Computed values

formula	space group	system	theory	remark	result
RbKMgH4	I4mm	neutral Mg vacancy, 63-atom cell	TASK	-	net spin magnetisation per cell 2 μB; max. atomic spin moment m_s 0.089 μB
RbMgCrF6	P312	Ni substituting for Cr, 1 in 6	DFT (PBEsol)	doubtful: the moment doesn't fit the electron count, so bands are partly filled on this k-mesh	net spin magnetisation per cell 16.59 μB; max. atomic spin moment m_s 2.437 μB
2H-BaNiO3	-	Se at the Ni position (SeNi), 1 in 6	WC	-	net spin magnetisation per cell 2 μB; max. atomic spin moment m_s 0.671 μB
monoclinic ordered W0.75Mo0.25Se0.75Te1.25	Cm, monoclinic	Bi at the Se position (BiSe) (site 3 of 3), 1 in 6	DFT-LDA	doubtful	net spin magnetisation per cell 0.407 μB; max. atomic spin moment m_s 0.085 μB
orthorhombic AgInHfS4	Imma, orthorhombic	neutral Ag on the Hf site (AgHf), 56-atom cell	r2SCAN meta-GGA	-	net spin magnetisation per cell 1 μB; max. atomic spin moment m_s 0.188 μB
hexagonal Ga2S3	-	C at the S position (CS) (site 3 of 3), 1 in 18	DFT-LDA	-	net spin magnetisation per cell 2 μB; max. atomic spin moment m_s 1.637 μB
tetragonal In2SnTe	I-42d, tetragonal	Cd at the In position (CdIn), 1 in 16	mBEEF	doubtful: the moment doesn't fit the electron count, so bands are partly filled on this k-mesh	net spin magnetisation per cell 0.656 μB; max. atomic spin moment m_s 0.074 μB
cubic MgO2	-	Nb at the Mg position (NbMg), 1 in 8	DFT-LDA	-	net spin magnetisation per cell 2.998 μB; max. atomic spin moment m_s 0.443 μB
monoclinic As2Te3	-	Ta at the As position (TaAs) (6-fold site), 1 in 12	HSE06+D3(BJ)	doubtful: the k-mesh, or the interpolation on it, may be too coarse	net spin magnetisation per cell 2 μB; max. atomic spin moment m_s 0.968 μB
orthorhombic ordered In0.25Ga0.5Al0.25As	Pmm2, orthorhombic	Fe at the Ga position (FeGa) (site 1 of 2), 1 in 8	WC	doubtful: the moment doesn't fit the electron count, so bands are partly filled on this k-mesh	net spin magnetisation per cell 4.379 μB; max. atomic spin moment m_s 3.450 μB
rhombohedral Sc2Se3	R-3, rhombohedral	Sn at the Sc position (SnSc) (site 3 of 3), 1 in 16	SCAN+rVV10	-	net spin magnetisation per cell 0.999 μB; max. atomic spin moment m_s 0.199 μB
tetragonal Mn2Ir9Rh	P4/mmm, tetragonal	Zn at the Rh position (ZnRh), 1 in 4	r2SCAN meta-GGA	doubtful	net spin magnetisation per cell 19.31 μB
cubic NiAl2O4	Fd-3m, cubic	Mg at the Ni position (MgNi), 1 in 4	HSE06 hybrid DFT	-	net spin magnetisation per cell 6 μB; max. atomic spin moment m_s 1.769 μB
monoclinic ordered Ge1.5SnSi0.5N4	Pm, monoclinic	Bi at the Sn position (BiSn) (site 1 of 2), 1 in 4	DFT (PBEsol)	doubtful: the moment doesn't fit the electron count, so bands are partly filled on this k-mesh	net spin magnetisation per cell 0.761 μB; max. atomic spin moment m_s 0.136 μB
L12 Pt3Sn	Pm-3m, cubic	Ni at the Sn position (NiSn), 1 in 8	DFT (PBEsol)	doubtful	net spin magnetisation per cell 1.815 μB
orthorhombic NiZnGeO4	Cmcm, orthorhombic	F at the O position (FO) (3-fold site), 4.17% F	PBEsol+U	not the ground state; doubtful: the moment doesn't fit the electron count, so bands are partly filled on this k-mesh	net spin magnetisation per cell 12.02 μB; max. atomic spin moment m_s 1.768 μB
Ga6P3AsSb2	P3m1	neutral Sb vacancy (site 2 of 2), 36-atom cell	HSE06 hybrid DFT	doubtful: the moment doesn't fit the electron count, so bands are partly filled on this k-mesh	net spin magnetisation per cell 1.173 μB; max. atomic spin moment m_s 0.158 μB
hexagonal LiO	-	Zn at the Li position (ZnLi) (site 1 of 2), 1 in 36	r2SCAN+rVV10	-	net spin magnetisation per cell 1 μB; max. atomic spin moment m_s 0.081 μB
SrBi2O4	C2/m	As substituting for O (site 3 of 4), 1 in 16	rVV10	-	net spin magnetisation per cell 1 μB; max. atomic spin moment m_s 0.423 μB
chalcopyrite CuAlS2	I-42d, tetragonal	Hg at the Cu position (HgCu), 10% Hg	SOGGA	-	net spin magnetisation per cell 0.924 μB; max. atomic spin moment m_s 0.249 μB
cubic Mg2C	Fm-3m, cubic	Pd at the Mg position (PdMg), 6.25% Pd	WC	-	net spin magnetisation per cell 0.002 μB; max. atomic spin moment m_s 0.000 μB
monoclinic PbGe4O9	C2, monoclinic	neutral Ge monovacancy (VGe) (site 1 of 3), 28-atom cell	r2SCAN+rVV10	-	net spin magnetisation per cell 0.074 μB; max. atomic spin moment m_s 0.310 μB
Rb2SiH5F	I4mm	neutral H vacancy (site 1 of 2), 36-atom cell	DFT (PBEsol)	-	net spin magnetisation per cell 0.999 μB; max. atomic spin moment m_s 0.125 μB
cubic MgMnCr4Se8	F-43m, cubic	neutral Cr monovacancy (VCr), 28-atom cell	r2SCAN meta-GGA	-	net spin magnetisation per cell 28 μB; max. atomic spin moment m_s 4.278 μB